Computed values

BaCa3Sn2Sb4 (space group C2), at 2 GPa
functional: PBEsol
density of states within about 0.2 eV of the Fermi energy: 0.377 states/eV per atom

Sn5STe4 (space group R-3m), on the lattice of Ge5STe4
functional: PBEsol
density of states within about 0.2 eV of the Fermi energy: 0.149 states/eV per atom

Sc5PtAu4 (space group P4/mmm)
functional: HSE06
density of states within about 0.2 eV of the Fermi energy: 0.439 states/eV per atom

Ti8Pt (space group I4/mmm)
functional: r2SCAN
density of states within about 0.2 eV of the Fermi energy: 1.689 states/eV per atom

Co2Cu (space group P2/m)
functional: EV93
density of states within about 0.2 eV of the Fermi energy: 1.004 states/eV per atom
spin polarization P close to the Fermi level: -69.92 %
max. atomic spin moment ms: 1.722 μ_B

MoReGaC (space group P-3m1), on the lattice of MoMnGaC
functional: HISS
density of states within about 0.2 eV of the Fermi energy: 0.495 states/eV per atom

Co3Ag3Sn2 (space group P-4m2)
functional: HISS
density of states within about 0.2 eV of the Fermi energy: 0.195 states/eV per atom
spin polarization P close to the Fermi level: 4.26 %
max. atomic spin moment ms: 1.959 μ_B

MoAu2 (space group Cmcm)
functional: HSE06
density of states within about 0.2 eV of the Fermi energy: 0.605 states/eV per atom